First-principles data

DFT (PBEsol) run on GaAl4N2As3 (I-4m2, tetragonal) finished: ΘD (elastic) = 450.4 K
r2SCAN meta-GGA run on MoPt4 (R-3m, rhombohedral) finished: near-Fermi-level density of states (DOS, window half-width ≈ 0.2 eV) = 0.965 states/eV per atom, G_Hill = 72.94 GPa, isotropic Young's modulus in the Voigt–Reuss–Hill (VRH) scheme = 200.8 GPa, elastic constant C11 = 396.3 GPa, elastic constant C12 = 253.9 GPa, elastic constant C13 = 176.2 GPa
DFT (PBEsol) run on PbGe3Te4 (R3m, rhombohedral) finished: cell volume per atom = 28.9 Å3/atom
DFT (PBEsol) run on ScAl2N3 (Amm2, orthorhombic) finished: electron effective mass m* = 0.62 m0
MACE-MPA-0 (machine-learned potential) run on Fe6CGe2 (P-62m, hexagonal) finished: cell volume per atom = 11.0 Å3/atom
DFT (PBEsol) run on TaCoNiPt (F-43m, cubic) finished: near-Fermi-level density of states (DOS, window half-width ≈ 0.2 eV) = 0.632 states/eV per atom, average Fermi velocity = 3.073 10⁵ m/s
WC run on CsKMgPb (P2_1/m, monoclinic) (remark: doubtful: the gap is so narrow that the bands may be crossed or inverted) finished: calculated min. direct gap = 0.207 eV
DFT (PBEsol) run on Fe2Rh5Ni (I4/mmm, tetragonal) finished: net spin moment = 0.00 μB/atom
r2SCAN meta-GGA run on SrPdBr6 (R-3, rhombohedral) finished: ΘD (elastic) = 148.8 K
r2SCANh run on GdAuOSe (P4/nmm, tetragonal) finished: calculated band gap Eg = 1.33 eV
HSE06 hybrid DFT run on MnZnF4 (P1) (remark: not the ground state) finished: calculated band gap Eg = 3.83 eV
r2SCAN meta-GGA run on Pb2In2O5 (Immm, orthorhombic) (remark: doubtful) finished: reciprocal of the direction-averaged inverse hole effective mass = 2.208 m0
r2SCAN meta-GGA run on oxide argyrodite Li6PO5Br finished: cell volume per atom = 10.8 Å3/atom
PET-OMat-S (machine-learned potential) run on LiZnCdGaSe4 (I-4), +1.5% biaxial strain in the (110) plane finished: strain-induced change in total energy = 2.687 meV/atom, average in-plane stress (σxx + σyy)/2 (tensile > 0) = 1.121 GPa
GFN1-xTB (tight binding) run on GeSi3C3 (R3m, rhombohedral), at 10 GPa finished: near-Fermi-level density of states (DOS, window half-width ≈ 0.4 eV) = 0.206 states/eV per atom
r2SCAN meta-GGA run on Ti2Cu3Ga (Cmmm, orthorhombic) finished: near-Fermi-level density of states (DOS, window half-width ≈ 0.2 eV) = 0.656 states/eV per atom, spin polarization P close to the Fermi level = 6.70 %, largest local magnetic moment (spin contribution) = 0.928 μB